Computed values

Task: estimate the r2SCAN meta-GGA result for AgTaCl6 in R-3 (+1.5% biaxial strain in the (0001) plane, other dimensions held).
Answer: lowest optical phonon frequency at Γ (imaginary shown as negative) 44.19 cm⁻¹

Task: estimate the DFT (PBEsol) result for CoAuIn3 in P3m1 (under 9 GPa).
Answer: resistivity ρ at 300 K 9 micro-ohm cm

Q: What does DFT (PBEsol) give for MgSc2ZrO in P4/mmm?
A: The mean density of states in a window of roughly ±0.4 eV centred on E_F is 0.630 states/eV per atom.

Q: What does DFT (PBEsol) give for Cd2Zn4S3Se3 in P3m1 (ε_biax = -0.5% in the (10-10) plane)?
A: The computed minimum direct energy gap is 0.652 eV.

Q: What does r2SCAN meta-GGA give for RbCs4AuP2 in R-3m (remark: without LO-TO splitting)?
A: The highest-frequency Γ mode without LO–TO splitting is 292 cm⁻¹.

Task: estimate the r2SCAN meta-GGA result for MnNi in P4/mmm (keeping the MnCu lattice).
Answer: average distance from each atom to its closest neighbor 2.630 Å and average of the 12 shortest interatomic distances from the Ni site 2.635 Å

Q: What does MACE-MPA-0 (machine-learned potential) give for Ni2SnSb in R-3m?
A: The cell volume per atom is 18 Å³ per atom.

Task: estimate the MACE-MPA-0 (machine-learned potential) result for CoCu2In2 in P3m1 (at 16 GPa) (remark: without LO-TO splitting).
Answer: highest-frequency Γ mode without LO–TO splitting 254 cm⁻¹